* Co1 Ga2 Y1 (#63): PBEsol (remark: without LO-TO splitting) top zone-centre optical mode 240 cm⁻¹
* ordered Hg0.75Zn0.25Se0.5Te0.5 (#38), on the lattice of Cd3ZnSe2Te2: PET-OMAD-S (machine-learned potential) (remark: without LO-TO splitting) top zone-centre optical mode 176 cm⁻¹
* La4SnPb3O4 (I4mm): r2SCAN (remark: without LO-TO splitting) top zone-centre optical mode 499 cm⁻¹
* Li2 O4 Sr1 Ti1 (#121): MACE-MPA-0 (machine-learned potential) (remark: without LO-TO splitting) top zone-centre optical mode 681 cm⁻¹
* Cl3 Ge1 H4 N1 (#146), at 0.5 GPa: HSE06+D3 (remark: without LO-TO splitting) top zone-centre optical mode 3452 cm⁻¹
* LaCoCu2 (R3m): HSE06 (remark: without LO-TO splitting) top zone-centre optical mode 239 cm⁻¹
* Mg1 N2 Zr1 (#166), at 5 GPa: r2SCAN (remark: without LO-TO splitting) top zone-centre optical mode 660 cm⁻¹
* H6 Lu1 Na1 Ru1 (#216), +2.25% shear strain between [110] and [001]: r2SCAN (remark: without LO-TO splitting) top zone-centre optical mode 1918 cm⁻¹